compound	case	theory	remark	result
a Si dangling bond (backed by three O) with added NH2 near the interface of SiO2 on Si(110)	4.3 Å into the amorphous SiO2 from interface 2	DFT (r2SCAN)	one site in one model; this method missed its lab check	d(N-H), q = 0 1.005 Å; harmonic N-H stretch wavenumber, charge state 0 3652 cm⁻¹; N-H stretch wavenumber with anharmonic correction, charge 0 3515 cm⁻¹; harmonic N–²H stretching frequency, charge state 0 2668 cm⁻¹; anharmonic N-deuterium stretching vibrational frequency in the 0 charge state 2594 cm⁻¹
regular Ge-Ge bond with an added H atom near the nitrided GeO2/Ge(001) interface	1.1 Å from interface 2 on the Ge side	DFT (r2SCAN)	one site in one model; the passivant doesn't stay bonded at the defect; this method missed its lab check	d(N-H), q = +1 1.029 Å; harmonic N-H stretch wavenumber, charge state +1 3317 cm⁻¹; N-H stretch wavenumber with anharmonic correction, charge +1 3152 cm⁻¹; harmonic N–²H stretching frequency, charge state +1 2424 cm⁻¹; anharmonic N-deuterium stretching vibrational frequency in the +1 charge state 2335 cm⁻¹
Fe on Ga's site with added H near the interface of SiO2 on the polar faces of GaN	in the GaN, 3.2 Å away from interface 1 with SiO2, gallium face (0001)	DFT (r2SCAN)	one site in one model; its depth differs with its charge; this method missed its lab check	d(N-H), q = 0 1.030 Å; harmonic N-H stretch wavenumber, charge state 0 3316 cm⁻¹; N-H stretch wavenumber with anharmonic correction, charge 0 3163 cm⁻¹; harmonic N–²H stretching frequency, charge state 0 2423 cm⁻¹; anharmonic N-deuterium stretching vibrational frequency in the 0 charge state 2341 cm⁻¹
O vacancy decorated with NH near the interface of amorphous HfO2 on amorphous SiO2	1.2 Å into the a-HfO2 from interface 1	DFT (r2SCAN)	one site in one model; this method missed its lab check	d(N-H), q = 0 1.028 Å; harmonic N-H stretch wavenumber, charge state 0 3371 cm⁻¹; N-H stretch wavenumber with anharmonic correction, charge 0 3229 cm⁻¹; harmonic N–²H stretching frequency, charge state 0 2463 cm⁻¹; anharmonic N-deuterium stretching vibrational frequency in the 0 charge state 2387 cm⁻¹